Simulation summary

- Fe2O3 (R-3c), F substituting for O, 16.7% F: PBEsol density of states within about 0.4 eV of the Fermi level 0.680 states/eV per atom, spin polarisation near the Fermi level -50.38 %, largest spin moment on one atom 3.408 μB
- ScV3B8 (P6/mmm): r2SCAN density of states within about 0.4 eV of the Fermi level 0.295 states/eV per atom
- LaIr (P63/mmc): r2SCAN density of states within about 0.4 eV of the Fermi level 0.418 states/eV per atom
- Ca6AuZn5 (C2/m), Mg_Zn (next to 8 Ca), 1 in 15: SG4 density of states within about 0.4 eV of the Fermi level 0.664 states/eV per atom
- La5GeSi2 (Fmmm): PBEsol density of states within about 0.4 eV of the Fermi level 0.990 states/eV per atom
- Y2PdGa7 (P-4m2), Al substituting for Ga (site 2 of 5), 1 in 28: r2SCAN density of states within about 0.4 eV of the Fermi level 0.284 states/eV per atom
- Y4BiAs2Se (P2/m), V_As^0 (site 2 of 2), 32-atom cell: r2SCAN+D3(BJ)-ATM density of states within about 0.4 eV of the Fermi level 0.307 states/eV per atom
- Ca2Ni3CuGa4 (P-4m2), V_Ni^0 (4-fold site), 30-atom cell: HISS density of states within about 0.4 eV of the Fermi level 0.389 states/eV per atom
- La2Pd3InSi4 (P-4m2), Ag substituting for Pd (5-fold site), 1 in 12: r2SCAN density of states within about 0.4 eV of the Fermi level 0.316 states/eV per atom
- Fe3Ge (Pm-3m), Zn_Ge, 1 in 8: r2SCAN density of states within about 0.4 eV of the Fermi level 0.469 states/eV per atom, spin polarisation near the Fermi level -6.23 %, net spin moment of the cell 58.9 μB, largest spin moment on one atom 2.569 μB
- BaPdP (P213), neutral P vacancy, 24-atom cell: HSE06 density of states within about 0.4 eV of the Fermi level 0.367 states/eV per atom
- Zr3NO (R-3), V_Zr^0, 30-atom cell: r2SCAN density of states within about 0.4 eV of the Fermi level 0.457 states/eV per atom
- Ti2ZnSn (I4/mmm), Zr_Ti, 1 in 18: r2SCAN density of states within about 0.4 eV of the Fermi level 0.701 states/eV per atom
- Al3N2As (P3m1), V_As^0 (site 2 of 2), 48-atom cell: PBEsol density of states within about 0.4 eV of the Fermi level 0.123 states/eV per atom
- HfGe2 (P3212): r2SCAN+SOC density of states within about 0.4 eV of the Fermi level 0.341 states/eV per atom
- Nb10AgAu (C2/m): PBEsol density of states within about 0.4 eV of the Fermi level 0.926 states/eV per atom, energy of mixing from Nb5Ag and Nb5Au in the Cmmm structure -2.359 meV/atom
- Sc6ZnSb2 (P-62m), neutral Zn-on-Sb antisite, 27-atom cell: MS-B86bl density of states within about 0.4 eV of the Fermi level 1.268 states/eV per atom
- LaCuZnGa2 (I-4m2), Ni_Cu, 1 in 5: r2SCAN density of states within about 0.4 eV of the Fermi level 0.458 states/eV per atom
- GaAlNAs (Pmn21): rev-vdW-DF2 density of states within about 0.4 eV of the Fermi level 0.053 states/eV per atom
- Nb2WCN2 (P-6m2), V_Nb^0, 24-atom cell: PBEsol density of states within about 0.4 eV of the Fermi level 0.246 states/eV per atom
- Fe9PtNi2 (P4/mmm), Cu_Fe (next to 8 Fe), 1 in 18: r2SCAN density of states within about 0.4 eV of the Fermi level 0.803 states/eV per atom, spin polarisation near the Fermi level -67.94 %, largest spin moment on one atom 2.991 μB
- HfZrO (P21/c): r2SCAN density of states within about 0.4 eV of the Fermi level 0.357 states/eV per atom
- Mn2PdAu3 (Cmmm): r2SCAN+rVV10 density of states within about 0.4 eV of the Fermi level 0.372 states/eV per atom, largest spin moment on one atom 4.377 μB
- MnPtCu2 (I4/mmm), Ga_Cu, 25% Ga: HSEsol density of states within about 0.4 eV of the Fermi level 0.225 states/eV per atom, spin polarisation near the Fermi level -3.73 %, net spin moment of the cell 8.663 μB, largest spin moment on one atom 4.253 μB